First-principles data

PBEsol ΔSCF on HSE06+D3(BJ) geometries run on amorphous HfO2 on monolayer WSe2, Hf atom (bonded to 5 O at 2.00 to 2.11 Å; 2.0 Å from the defect's centre; 6.2 Å into the amorphous HfO2 from the interface) at an O vacancy (charge 0; 6.4 Å into the amorphous HfO2 from the interface) in a stack (remark: atoms' shifts narrowly missed their lab check; one small model of the interface; the frozen core made Hf's shifts 21% too large in test molecules) finished: Hf 4f core-level shift with respect to the mean binding energy in the interior of a-HfO₂ without the defect = -0.58 eV, initial-state contribution to the Hf 4f core-level shift relative to the mean line position inside defect-free amorphous HfO₂ = -0.27 eV, ΔBE(Hf 4f), final-state component, w.r.t. avg. BE inside defect-free a-HfO₂ = -0.31 eV
PBEsol ΔSCF on HSE06 geometries run on orthorhombic Hf0.5Zr0.5O2(100) on amorphous SiO2, Hf atom (bonded to 6 O at 1.93 to 2.57 Å; 4.6 Å from the defect's centre; 1.4 Å into the orthorhombic Hf0.5Zr0.5O2 from the interface) at an O vacancy with added H (charge +3; 1.4 Å into the amorphous SiO2 from the interface) in a stack (remark: atoms' shifts narrowly missed their lab check; one small model of the interface; the alloy is an ordered stand-in; includes a wider rearrangement of the stack; atoms move off their sites; the passivant doesn't stay bonded at the defect; the frozen core made Hf's shifts 21% too large in test molecules) finished: ΔE_B(Hf 4f) relative to the mean defect-free o-Hf₀.₅Zr₀.₅O₂ line = 0.33 eV, initial-state part of the Hf 4f shift relative to the mean line inside the orthorhombic Hf₀.₅Zr₀.₅O₂ without the defect = 0.19 eV, final-state contribution to the Hf 4f core-level shift relative to the average line inside defect-free orthorhombic Hf₀.₅Zr₀.₅O₂ = 0.14 eV
PBEsol ΔSCF on HSE06 geometries run on amorphous SiO₂ with a monoclinic HfO₂(001) overlayer, Hf atom (bonded to 8 O at 2.05 to 2.60 Å; 3.3 Å from the defect's centre; 1.4 Å into the monoclinic HfO2 from the interface) at an O vacancy with added N (charge +2; spin moment 1 μB; 0.3 Å into the amorphous SiO2 from the interface) in a stack (remark: atoms' shifts narrowly missed their lab check; one small model of the interface; the mean of any spin-split line; includes a wider rearrangement of the stack; atoms move off their sites; the frozen core made Hf's shifts 21% too large in test molecules) finished: Hf 4f binding energy shift with respect to the average peak position within the monoclinic HfO₂ without the defect = 0.95 eV
PBEsol ΔSCF on r²SCAN geometries run on baddeleyite-type HfO₂, nearest-neighbor Al_Hf–S_O pair, charge -1, on the O site with 4 Hf at 2.14 to 2.25 Å, atom: Hf with 6 O at 2.02 to 2.25 Å and 1 S at 2.48 Å, 2.5 Å from the defect (remark: such values missed their lab check, which had only other elements; the frozen core may make Hf's shifts 10 to 20% too large) finished: Hf 4f core-level shift relative to the perfect crystal = -0.58 eV
PBEsol ΔSCF on HSE06 geometries run on all-amorphous HfO₂-on-Al₂O₃ stack, Hf atom (bonded to 7 O at 1.99 to 2.50 Å; 2.9 Å from the defect's centre; 1.0 Å into the amorphous HfO2 from the interface) at interstitial H (charge +1; 0.6 Å into the amorphous HfO2 from the interface) in a stack (remark: atoms' shifts narrowly missed their lab check; one small model of the interface; includes a wider rearrangement of the stack; the frozen core made Hf's shifts 21% too large in test molecules) finished: Hf 4f core-level shift relative to the same atom in the defect-free structure = 0.21 eV, initial-state component of the Hf 4f CLS vs. the same atom in the defect-free cell = 0.21 eV, final-state contribution to the Hf 4f core-level shift relative to the same atom without the defect = 0.00 eV
PBEsol ΔSCF on r²SCAN geometries run on α-Al₂O₃, nearest-neighbor Hf_Al–Oᵢ pair, charge -1, atom: Hf with 7 O at 1.98 to 2.23 Å, part of the defect (remark: such values missed their lab check, which had only other elements; the frozen core may make Hf's shifts 10 to 20% too large) finished: Hf 4f binding energy minus that of hafnium substituting for aluminum in charge state +1 = -1.66 eV
HSE06 ΔSCF run on all-amorphous HfO₂-on-InGaZnO₄ stack, Hf atom (bonded to 7 O at 1.99 to 2.43 Å; 4.0 Å from the defect's centre; 0.4 Å into the amorphous HfO2 from the interface) at a Ga vacancy with added 2 H (charge +2; spin moment 1 μB; 2.3 Å into the amorphous InGaZnO4 from the interface) in a stack (remark: atoms' shifts narrowly missed their lab check; one small model of the interface; the mean of any spin-split line; includes a wider rearrangement of the stack; atoms move off their sites; the frozen core made Hf's shifts 21% too large in test molecules) finished: Hf 4f core-level shift relative to the same atom in the defect-free structure = 0.14 eV
HSE06 ΔSCF run on HfO₂ on Si(001) with an interfacial SiO₂ layer, Hf atom (bonded to 7 O at 1.95 to 2.48 Å; 2.5 Å from the defect's centre; 4.7 Å into the amorphous HfO2 from the SiO2/HfO2 interface nearest the channel's upper face) at an O vacancy (charge +2; 4.5 Å into the amorphous HfO2 from the SiO2/HfO2 interface nearest the channel's upper face) in a stack (remark: atoms' shifts narrowly missed their lab check; one small model of the interface; includes a wider rearrangement of the stack; a final state kept from drawing electrons into an empty level; the frozen core made Hf's shifts 21% too large in test molecules) finished: Hf 4f core-level shift with respect to the mean binding energy in the interior of a-HfO₂ without the defect = 0.01 eV
HSE06 ΔSCF run on all-amorphous HfO₂-on-InGa₃Zn₂O₈ stack, Hf atom (bonded to 8 O at 1.99 to 2.40 Å; 3.2 Å from the defect's centre; 2.9 Å into the amorphous HfO2 from the interface) at an O vacancy with added N (charge +4; spin moment 1 μB; 0.3 Å into the amorphous HfO2 from the interface) in a stack (remark: atoms' shifts narrowly missed their lab check; one small model of the interface; the mean of any spin-split line; includes a wider rearrangement of the stack; atoms move off their sites; the frozen core made Hf's shifts 21% too large in test molecules) finished: Hf 4f core-level shift relative to the same atom in the defect-free structure = 0.34 eV
r²SCAN ΔSCF on HSE06 geometries run on HfO₂/SiO₂ bilayer on (001)-oriented Si₀.₅Ge₀.₅ epitaxially strained to the Si lattice, Hf atom (bonded to 5 O at 1.89 to 2.20 Å; 2.8 Å into the amorphous HfO2 from the SiO2/HfO2 interface nearest the channel's lower face) in a stack (remark: atoms' shifts narrowly missed their lab check; one small model of the interface; the alloy is an ordered stand-in; a final state kept from drawing electrons into an empty level; the frozen core made Hf's shifts 21% too large in test molecules) finished: Hf 4f core-electron binding energy shift (ΔCEBE), with the a-HfO₂ interior average set to zero = -0.08 eV
HSE06 ΔSCF run on Hf₀.₅Zr₀.₅O₂ on Si(001) with an interfacial SiO₂ layer, Hf atom (bonded to 1 H at 2.00 Å and 6 O at 2.06 to 2.28 Å; bonded to the added H; 4.8 Å into the amorphous Hf0.5Zr0.5O2 from the SiO2/Hf0.5Zr0.5O2 interface nearest the channel's upper face) at interstitial H (charge -1; 4.4 Å into the amorphous Hf0.5Zr0.5O2 from the SiO2/Hf0.5Zr0.5O2 interface nearest the channel's lower face) in a stack (remark: atoms' shifts narrowly missed their lab check; one small model of the interface; includes a wider rearrangement of the stack; without the defect, a final state kept from drawing electrons into an empty level; a final state kept from drawing electrons into an empty level; the frozen core made Hf's shifts 21% too large in test molecules; not converged with the cell's size) finished: Hf 4f core-level shift relative to the same atom in the defect-free structure = -0.47 eV
r²SCAN ΔSCF run on metal-insulator-metal stack (monoclinic HfO₂(010), Mo(110) electrodes, O excess of 5.6 atoms/nm²), Hf atom (bonded to 6 O at 2.03 to 2.29 Å; 2.2 Å from the defect's centre; 3.2 Å into the monoclinic HfO2(010) from the electrode's outer plane) at an O vacancy (4.3 Å into the monoclinic HfO2(010) from the electrode's outer plane) in a stack (remark: atoms' shifts narrowly missed their lab check; one small model of the interface; a lower structure may be missing; the shift's zero is unsure by a few tenths of an eV; the frozen core made Hf's shifts 21% too large in test molecules) finished: Hf 4f core-level shift relative to the mean binding energy 3 to 5.5 Å from the metal in defect-free monoclinic HfO₂(010) = -0.56 eV